DFT results

LAK on r²SCAN geometries run on a-GaZnO (Ga:Zn = 5:1), Ga atom (bonded to 5 O; to 4 O without the defect; 3.47 Å from the defect) at an O vacancy (charge +2; the missing O was bonded to 3 Ga and 1 Zn; nearest metals Ga at 1.9 Å, Ga at 2.3 Å, Zn at 2.5 Å, Ga at 2.8 Å and Ga at 3.0 Å) (remark: such values missed their lab check; a learned potential made the glass; includes a lasting rearrangement of the glass) finished: ⁷¹Ga C_Q = -8.7 MHz
HSE06 on r²SCAN geometries run on a-In–Ga–Zn–O with cation ratio In:Ga:Zn = 3:1:1, Ga atom (bonded to 4 O; 3.69 Å from the defect) at an O vacancy holding two H (charge +2; as one H on metal and a hydroxyl; the missing O was bonded to 4 In; nearest metals In at 2.1 Å, In at 2.5 Å, In at 2.6 Å, In at 3.1 Å and In at 3.7 Å) (remark: such values missed their lab check; a learned potential made the glass; the sign means little, as η is near 1) finished: ⁷¹Ga C_Q = -23.5 MHz
LAK on r²SCAN geometries run on a-GaZnO (Ga:Zn = 2:1), Ga atom (bonded to 4 O; 3.97 Å from the defect) at interstitial H (charge +1; as a hydroxyl; nearest metals Ga at 2.4 Å, Ga at 2.4 Å, Ga at 2.6 Å, Ga at 2.9 Å and Ga at 2.9 Å) (remark: such values missed their lab check; a learned potential made the glass; includes a lasting rearrangement of the glass) finished: ⁷¹Ga C_Q = -10.8 MHz
LAK on r²SCAN geometries run on amorphous-phase Ga2O3, Ga atom (bonded to 5 O; 2.42 Å from the defect) at an O vacancy holding two H (charge +2; as one H on metal and a hydroxyl; the missing O was bonded to 3 Ga; nearest metals Ga at 1.7 Å, Ga at 2.1 Å, Ga at 2.9 Å, Ga at 3.3 Å and Ga at 3.4 Å) (remark: such values missed their lab check; a learned potential made the glass) finished: ⁷¹Ga C_Q = 15.6 MHz
HSE06 on r²SCAN geometries run on a-InGaO (In:Ga = 1:1), Ga atom (bonded to 4 O; 3.97 Å from the defect) at an O vacancy (charge +2; the missing O was bonded to 2 In and 1 Ga; nearest metals In at 1.9 Å, In at 2.3 Å, Ga at 2.6 Å, Ga at 3.1 Å and In at 3.2 Å) (remark: such values missed their lab check; a learned potential made the glass) finished: ⁷¹Ga C_Q = 22.5 MHz
HSE06 on r²SCAN geometries run on amorphous In-Ga oxide (In:Ga = 1:5), Ga atom (bonded to 4 O; 2.67 Å from the defect) at interstitial H (charge -1; as a hydroxyl; nearest metals Ga at 2.4 Å, Ga at 2.6 Å, Ga at 2.7 Å, Ga at 2.7 Å and Ga at 2.8 Å) (remark: such values missed their lab check; a learned potential made the glass; metals trap two of the electrons, and in HSE06 such forms are almost never as stable as charge +1) finished: ⁷¹Ga C_Q = -21.6 MHz
r²SCAN run on a-In–Ga–Zn–O with cation ratio In:Ga:Zn = 1:4:1, Ga atom (bonded to 5 O; to 6 O without the defect; 2.34 Å from the defect) at an O vacancy (charge +2; the missing O was bonded to 3 Ga; nearest metals Ga at 1.6 Å, Ga at 2.3 Å, Ga at 3.0 Å, Ga at 3.2 Å and Ga at 3.3 Å) (remark: such values missed their lab check; a learned potential made the glass; includes a lasting rearrangement of the glass) finished: ⁷¹Ga C_Q = 7.0 MHz, electric field gradient asymmetry parameter = 0.71
HSE06 on r²SCAN geometries run on a-InGaO (In:Ga = 1:2), Ga atom (bonded to 4 O; 3.18 Å from the defect) at an O vacancy (charge +2; the missing O was bonded to 1 In and 2 Ga; nearest metals Ga at 1.8 Å, In at 2.1 Å, Ga at 2.6 Å, Ga at 3.2 Å and In at 3.3 Å) (remark: such values missed their lab check; a learned potential made the glass; includes a lasting rearrangement of the glass) finished: ⁷¹Ga C_Q = -7.8 MHz
HSE06 on r²SCAN geometries run on amorphous InGaZnO4 (cooled at 3 K/ps), Ga atom (bonded to 5 O; 2.55 Å from the defect) at an O vacancy holding one H (charge +1; as H on metal; the missing O was bonded to 1 In, 1 Ga and 1 Zn; nearest metals Zn at 1.8 Å, In at 2.0 Å, Ga at 2.5 Å, Ga at 3.3 Å and In at 3.7 Å) (remark: such values missed their lab check; a learned potential made the glass) finished: ⁷¹Ga C_Q = 22.2 MHz
LAK on r²SCAN geometries run on amorphous Ga-Zn oxide (Ga:Zn = 1:1), Ga atom (bonded to 4 O at 1.85 to 1.93 Å), defect-free, quenched sample 4 (remark: such values missed their lab check; a learned potential made the glass; the sign means little, as η is near 1) finished: ⁷¹Ga C_Q = 18.0 MHz
HSE06 on r²SCAN geometries run on amorphous In-Ga oxide (In:Ga = 2:1), Ga atom (neighbours O at 1.83, 1.83, 1.90 and 1.92 Å; nearest metal In at 3.22 Å; 2.23 Å from the defect) at interstitial H (charge +1; as a hydroxyl; nearest metals Ga at 2.2 Å, Ga at 2.5 Å, In at 2.7 Å, In at 2.8 Å and Ga at 2.8 Å) (remark: such values missed their lab check; a learned potential made the glass) finished: ⁷¹Ga C_Q = -17.0 MHz, electric field gradient asymmetry parameter = 0.75
r²SCAN run on a-GaZnO (Ga:Zn = 1:2), Ga atom (bonded to 4 O; 3.89 Å from the defect) at an O vacancy (charge 0; the missing O was bonded to 4 Zn; nearest metals Zn at 1.7 Å, Zn at 1.8 Å, Zn at 2.0 Å, Zn at 3.1 Å and Zn at 3.3 Å) (remark: such values missed their lab check; a learned potential made the glass) finished: ⁷¹Ga C_Q = 19.9 MHz, electric field gradient asymmetry parameter = 0.46